## monoclinic SbSe5 [P2/m]
r2SCAN results
mean density of states in a window of roughly ±0.4 eV centred on E_F: 0.316 states/eV per atom
highest Γ-point phonon frequency of the simulation cell: 233.7 cm⁻¹